Calculated properties

| Formula | Symmetry | System | measured | Method | Result |
|---|---|---|---|---|---|
| Ag$_{2}$SnSeS$_{2}$ | Cmc2$_{1}$ | - | - | HSE06 | theoretical minimum vertical gap between the valence and conduction bands 1.14 eV; ρ 5.10 g cm⁻³; decomposition energy ΔE$_{d}$ (compound minus competing phases) 1 meV/atom |
| Tl$_{2}$Sn$_{2}$S$_{5}$ | C2/c | - | band gap 1.17 eV | HSE06 | theoretical minimum vertical gap between the valence and conduction bands 2.20 eV |
| CaB2O4 | Pbcn | no spin | CaB2O4 (I, Pbcn): density 2.702 g/cm³ | HSE06 | theoretical minimum vertical gap between the valence and conduction bands 7.20 eV; ρ 2.67 g cm⁻³ |
| La3Cu3Sb4 | I-43d | - | - | HSE06 | theoretical minimum vertical gap between the valence and conduction bands 0.58 eV; ρ 7.54 g cm⁻³; decomposition energy ΔE$_{d}$ (compound minus competing phases) -41 meV/atom |